Calculated properties

We ran TPSS on Hf₂ZrGeO₈ in Amm2 (remark: doubtful) and found that its hole effective mass (harmonic mean over directions) is 1.842 m_0.

When niobium oxytrichloride in P4₂/mnm is calculated with r2SCAN+D3(BJ), the hole effective mass (harmonic mean over directions) is 1.873 m_0.

When HfGeSi₂O₈ in P222₁ is calculated with GGA-PBEsol, the hole effective mass (harmonic mean over directions) is 1.980 m_0 and the relative energy E_rel (reference: C222 ordering) is -34.34 meV per atom.

When ordered Al₀.₂₅Ga₀.₇₅P in P4̄3m is calculated with r²SCAN, the hole effective mass (harmonic mean over directions) is 0.263 m_0.

We ran LDA on ordered AlSb₀.₂₅As₀.₅P₀.₂₅ in P4̄2m and found that its hole effective mass (harmonic mean over directions) is 0.235 m_0.

When AgGaSiO₄ in I2₁2₁2₁ (pressure: 3 GPa) is calculated with GLLB-SC, the hole effective mass (harmonic mean over directions) is 1.735 m_0.

We ran LDA (VWN) on HfPtS4 in P2/m (+1.6% biaxial strain in the (001) plane, other dimensions held) and found that its hole effective mass (harmonic mean over directions) is 0.576 m_0.

When cubic aluminum antimonide is calculated with PBE+D3, the hole effective mass (harmonic mean over directions) is 0.176 m_0. When it is measured, the hole mass is 0.4 m_e (mean value).

When Ca₃NAs in Pm3̄m is calculated with GGA-PBE, the hole effective mass (harmonic mean over directions) is 0.197 m_0.

We ran BLYP on SrPbTi2O6 in Amm2 and found that its hole effective mass (harmonic mean over directions) is 0.647 m_0.

We ran r²SCAN on Y₃CF₅ in P6̄2m (remark: doubtful) and found that its hole effective mass (harmonic mean over directions) is 0.624 m_0.

When SrCaTi2O6 in I-42m (-2.4% biaxial strain in the (001) plane) is calculated with r2SCAN+D3(BJ)-ATM, the hole effective mass (harmonic mean over directions) is 1.032 m_0, the E_strained − E_unstrained is 14.29 meV per atom and the average in-plane stress (tensile positive) is -8.572 GPa.

We ran GGA-PBEsol on ordered Mg₀.₇₅Zn₀.₂₅Se in C2/m (remark: doubtful) and found that its hole effective mass (harmonic mean over directions) is 0.552 m_0.

When Sr₂HfSnO₆ in I4/m is calculated with GGA-PBEsol (remark: doubtful), the hole effective mass (harmonic mean over directions) is 1.971 m_0.

We ran GGA-PBEsol on yttrium orthoaluminate in R3̄c and found that its hole effective mass (harmonic mean over directions) is 0.935 m_0.

When ordered In₀.₂Ga₀.₈P in Imm2 is calculated with WC, the hole effective mass (harmonic mean over directions) is 0.187 m_0.

When a sheet of In5GaSe6 (-0.75% biaxial strain in its plane) is calculated with r²SCAN (remark: doubtful), the hole effective mass (harmonic mean over directions) is 3.654 m_0.

When ordered Ga₀.₅Al₀.₅As₀.₅Sb₀.₅ in R3m is calculated with GGA-PBEsol, the hole effective mass (harmonic mean over directions) is 0.110 m_0, the Hill shear modulus is 34.84 GPa, the isotropic Young's modulus in the Voigt–Reuss–Hill (VRH) scheme is 87.80 GPa, the elastic stiffness c11 is 114.4 GPa and the elastic stiffness c12 is 37.87 GPa.

We ran mBJ on MgCuF₃ in P2/m (remark: doubtful) and found that its hole effective mass (harmonic mean over directions) is 4.180 m_0.

We ran GGA-PBE on ordered In₀.₅Al₀.₅BN₂ in Pm (remark: doubtful) and found that its hole effective mass (harmonic mean over directions) is 0.530 m_0.

When RbBr₂F in P4/mmm is calculated with LDA, the hole effective mass (harmonic mean over directions) is 1.616 m_0.

We ran AM05 on LaAsS3 in P21/m and found that its hole effective mass (harmonic mean over directions) is 0.681 m_0.

When w-boron nitride in P6₃mc ((112̄0) in-plane biaxial strain of -0.8%) is calculated with GLLB-SC, the hole effective mass (harmonic mean over directions) is 0.674 m_0.

When In2AlP2As in P3m1 is calculated with PBE+D4, the hole effective mass (harmonic mean over directions) is 0.146 m_0, the Hill shear modulus is 33.38 GPa, the isotropic Young's modulus in the Voigt–Reuss–Hill (VRH) scheme is 85.90 GPa, the elastic stiffness c11 is 117.3 GPa and the elastic stiffness c12 is 44.08 GPa.

When CsBiF₄ in R3̄m is calculated with r²SCAN, the hole effective mass (harmonic mean over directions) is 1.911 m_0.

When Ba₂ZrSnO₆ in P4/mmm is calculated with mBJ, the hole effective mass (harmonic mean over directions) is 1.797 m_0.

We ran rev-vdW-DF2 on CrMo3O12 in Pm and found that its hole effective mass (harmonic mean over directions) is 1.781 m_0.

When ordered BaTi₀.₅Zr₀.₅O₃ in P4/mmm is calculated with PBEsol+U (remark: doubtful), the hole effective mass (harmonic mean over directions) is 1.277 m_0.

We ran GGA-PBE on ordered CdTe₀.₂₅S₀.₇₅ in P4̄3m (ε_[111] = +0.8%, uniaxial) and found that its hole effective mass (harmonic mean over directions) is 0.235 m_0.

We ran r²SCAN on Zn2SSe in P3m1 (+3% biaxial strain in the (11-20) plane) and found that its hole effective mass (harmonic mean over directions) is 0.393 m_0, its E_strained − E_unstrained is 14.87 meV per atom and its average in-plane stress (tensile positive) is 3.766 GPa.

We ran LDA on ordered In₀.₅Sc₀.₅N in P3m1 (remark: doubtful) and found that its hole effective mass (harmonic mean over directions) is 0.645 m_0.

When ordered Li₂ZnSi₀.₅Ge₀.₅O₄ in Pm is calculated with r²SCAN (remark: doubtful), the hole effective mass (harmonic mean over directions) is 2.864 m_0.